formula & space group & case & functional & remark & highest Γ-point phonon frequency [cm⁻¹] \\
\hline
As$_{3}$AuO$_{8}$ & C2/m & - & DFT (PBEsol) & without LO-TO splitting & 889 \\
NiRh$_{2}$Se$_{6}$ & C2/m & - & PET-OMat-S (machine-learned potential) & without LO-TO splitting & 239 \\
Cd$_{3}$Mg$_{2}$S$_{3}$Te$_{2}$ & I-4m2 & - & DFT (r2SCAN) & without LO-TO splitting & 328 \\
LuBiC3N6 & R3 & - & MACE-MPA-0 (machine-learned potential) & without LO-TO splitting & 2074 \\
Ge2STe & R3m & +0.75% biaxial strain in the (0001) plane & optB88-vdW & without LO-TO splitting & 215 \\
SrCaLa4O8 & Amm2 & - & SevenNet-l3i5 (machine-learned potential) & without LO-TO splitting & 504 \\
Mn8Al & I4/mmm & - & PET-OMat-S (machine-learned potential) & without LO-TO splitting & 366 \\
Ag$_{2}$MnO$_{6}$Te & R3 & - & SevenNet-0+D3(BJ) (machine-learned potential) & without LO-TO splitting & 569 \\
Al$_{4}$Co$_{2}$CuNi & Pmm2 & - & MACE-MPA-0 (machine-learned potential) & without LO-TO splitting & 347 \\
CFN & I4mm & at a pressure of 4 GPa & HSE06+D3 & without LO-TO splitting & 2470 \\
CdIn$_{5}$La & P4/mmm & - & SevenNet-0 (machine-learned potential) & without LO-TO splitting & 121 \\
Cu$_{3}$NbSe$_{3}$Te & R3m & - & DFT (PBEsol) & without LO-TO splitting & 312 \\
CdHgSeTe & P3m1 & - & Stillinger-Weber (force field) & without LO-TO splitting & 239 \\
Mn3FeCo4 & Pmmm & - & MEAM (force field) & without LO-TO splitting & 317 \\
Si$_{3}$U & Pm-3m & (001) in-plane biaxial strain of +1% & DFT (r2SCAN) & without LO-TO splitting & 307 \\
AuNi3Sn3 & Cm & - & PET-OMat-S (machine-learned potential) & without LO-TO splitting & 226 \\
Co2NiSn & P4/mmm & - & DFT (PBEsol) & without LO-TO splitting & 273 \\
La$_{2}$Nb$_{2}$O$_{7}$ & C2/m & - & MACE-MPA-0 (machine-learned potential) & without LO-TO splitting & 522 \\
PtRu & P4/mmm & - & DFT (r2SCAN) & without LO-TO splitting & 205 \\
MgTiRh4Zn2 & P4/mmm & - & PET-OMAD-S (machine-learned potential) & without LO-TO splitting & 324 \\
COTe & R3m & - & HSE06+D3 & without LO-TO splitting & 2035 \\
Co$_{3}$Fe$_{3}$Ni$_{2}$Pt$_{2}$ & P4mm & - & EAM (force field) & doubtful: it relaxed to a cell whose proportions differ from the given one's by over 8%; without LO-TO splitting & 290 \\
MoCoNiSi6 & Imm2 & - & MACE-MPA-0 (machine-learned potential) & without LO-TO splitting & 361 \\
O$_{3}$RuYb & Pnma & - & MACE-MPA-0 (machine-learned potential) & without LO-TO splitting & 611 \\